HfTiO4 (P21212), neutral O vacancy (next to 2 Hf and 1 Ti), 24-atom cell, from the pure elements by MACE-MPA-0 (machine-learned potential) → defect formation energy 5.6 eV
α-ZrNBr, $\mathrm{v_{N}}^{0}$ defect, relative to the pure elements, supercell of 24 atoms by PBE+D3(BJ) → defect formation energy 3.8 eV
Cd4Se3S (P-43m), neutral S-on-Se antisite, 32-atom cell, from the pure elements by revTPSS (remark: doubtful: it includes the strain energy of another functional's geometry) → defect formation energy -0.1 eV
TaW$_{2}$Si$_{6}$ (Fmmm), $\mathrm{Si_{W}}^{0}$ defect, relative to the pure elements, supercell of 27 atoms by LAK (remark: doubtful: it includes the strain energy of another functional's geometry) → defect formation energy 4.4 eV
Al2GaInSb4 (P3m1), neutral indium-on-gallium antisite defect (InGa), 32-atom supercell, elemental reference states by PET-OMat-S (machine-learned potential) → defect formation energy 0.1 eV
ScGaN2 (P3m1), neutral Sc vacancy, 36-atom cell, from the pure elements by DFT (PBEsol) (remark: doubtful: the run may have ended in a false, metastable or unconverged electronic or spin state) → defect formation energy 10.3 eV
Hg3SeTe2 (P3m1), neutral Te vacancy (site 1 of 2), 24-atom cell, from the pure elements by PET-OMAD-S (machine-learned potential) → defect formation energy 1.6 eV
NiSi$_{2}$ (I4/mcm), $\mathrm{Ni_{Si}}^{0}$ defect, in-plane strain: +0.8% biaxial, plane: (001), cell size: 24 atoms, μ_Si at the Si-rich limit by DFT (PBEsol) → defect formation energy 0.6 eV
Li$_{6}$SbAs (R$\bar{3}$m), $\mathrm{v_{Sb}}^{0}$ defect, relative to the pure elements, supercell of 32 atoms by r2SCAN meta-GGA (remark: doubtful: it includes the strain energy of another functional's geometry) → defect formation energy 4.0 eV
BaSrSi4 (P2/m), neutral Si vacancy (site 1 of 2), 24-atom cell, from the pure elements by PET-MAD-S 1.6 (machine-learned potential) → defect formation energy 0.6 eV
In$_{3}$AlN$_{4}$ (Pm), $\mathrm{v_{N}}^{0}$ defect (site 1 of 4), relative to the pure elements, supercell of 32 atoms by PET-OMat-S (machine-learned potential) → defect formation energy 2.1 eV
WSiC$_{2}$ (P3m1), $\mathrm{v_{W}}^{0}$ defect (site 2 of 2), relative to the pure elements, supercell of 32 atoms by DFT (PBEsol) → defect formation energy 2.8 eV